First-principles data

[PET-OMat-S (machine-learned potential)] Bi2VAsO8 (I-4): atomic volume = 13.1 Å³ per atom
[GGA-PBE] SnSi5 (Cmc21): ρ_calc = 2.971 g/cm^3, mean nearest-neighbour distance = 2.398 Å, cell length a = 3.979 Å, b-axis lattice constant = 11.10 Å, lattice parameter c = 13.11 Å, ⟨d⟩ from the Sn site to its 4 NNs = 2.577 Å
[GW (G₀W₀@PBE)] Sn2GeSiO8 (P2/m): computed E_g^dir = 3.303 eV
[EAM (force field)] tetrataenite (NiFe), -1% biaxial strain in the (001) plane (remark: without LO-TO splitting): maximum zone-center phonon frequency (no LO-TO splitting) = 504 cm⁻¹
[PET-OMat-S (machine-learned potential)] NbCo2Ti (P4/mmm): bulk modulus B = 181 GPa
[PBE+SOC] HfWSi4 (Amm2): computed bandgap energy = 0.00 eV
[Stillinger-Weber (force field)] CdZnSSe (P3m1), +2.4% biaxial strain in the (0001) plane: atomic volume = 24.6 Å³ per atom
[GGA-PBEsol] Ta3WC4 (R-3m): density of electronic states g(E) within roughly 0.2 eV on either side of the Fermi level = 0.338 states/eV per atom
[GGA-PBE] SnBiGaTe4, sheet, on the lattice of SnBiSbTe4: computed bandgap energy = 0.00 eV
[r²SCAN] Sr2Ca2As2O (Imm2) (remark: without LO-TO splitting): maximum zone-center phonon frequency (no LO-TO splitting) = 413 cm⁻¹
[GGA-PBEsol] HfSnO4 (R-3m): formation energy = -2.51 eV per atom
[GGA-PBEsol] In2S3 (P61): ρ_calc = 4.215 g/cm^3, mean nearest-neighbour distance = 2.461 Å, cell length a = 6.909 Å, lattice parameter c = 18.63 Å, ⟨d⟩ from the S site to its 3 NNs = 2.534 Å; vs experiment: In2S3 (β, I41/amd): density 4.61 g/cm³
[PET-OMAD-S (machine-learned potential)] Li2TaNbO6 (R3), +2.4% biaxial strain in the (0001) plane, other dimensions held: strain energy E_s = 9.125 meV per atom, half-trace of the in-plane stress tensor (compression negative) = 5.341 GPa
[PET-MAD-S 1.6 (machine-learned potential)] Bi4TeSe3 (R-3m), +2% biaxial strain in the (0001) plane: atomic volume = 29.4 Å³ per atom
[GGA-PBEsol] δ-Pd2Al3 (P-3m1), +1.5% biaxial strain in the (11-20) plane: density of electronic states g(E) within roughly 0.2 eV on either side of the Fermi level = 0.236 states/eV per atom, half-trace of the in-plane stress tensor (compression negative) = 3.563 GPa
[r2SCAN+rVV10] Mo3WTe8 (Imm2), -1% biaxial strain in the (010) plane (remark: doubtful): CBM effective mass = 0.47 m₀
[GGA-PBEsol] B1 ScN, -1% biaxial strain in the (001) plane: lowest zone-center optical phonon frequency (negative if imaginary) = 285.9 cm⁻¹
[GGA-PBEsol] Hf4ZrC5 (R-3m), -2.25% biaxial strain in the (0001) plane: cell length a = 3.192 Å, lattice parameter c = 40.51 Å, ρ_calc = 12.05 g/cm^3, mean nearest-neighbour distance = 2.282 Å, shortest bond length from Hf to its first coordination sphere = 2.278 Å, longest Hf–neighbour distance in the first coordination sphere = 2.282 Å
[GLLB-SC] BaCaTi2O6 (P4/mmm), +1.5% biaxial strain in the (001) plane (remark: doubtful): directional harmonic mean hole mass ⟨1/m_h*⟩⁻¹ = 1.409 m₀
[r²SCAN] alpha-Ta: density of electronic states g(E) within roughly 0.2 eV on either side of the Fermi level = 1.256 states/eV per atom, ⟨v_F⟩ = 6.173 10⁵ m/s
[GGA-PBEsol] TiV2NbO8 (Cmm2), +4.5% shear strain between [001] and [100]: magnetic moment per atom = 0.25 Bohr magnetons per atom
[GGA-PBE] LiAgMn2O4 (P2/m), spins alternating (100) planes: ρ_calc = 5.354 g/cm^3, mean nearest-neighbour distance = 2.003 Å
[GGA-PBEsol] Ga5AlP6 (Cm), +3% biaxial strain in the (001) plane: longest Ga–neighbour distance in the first coordination sphere = 2.401 Å, perpendicular strain ε_⊥ along the (001) normal = -2.211 %
[GGA-PBE] Zr3Mo2AlN6 (P3m1), +3% uniaxial strain along [0001]: computed bandgap energy = 0.00 eV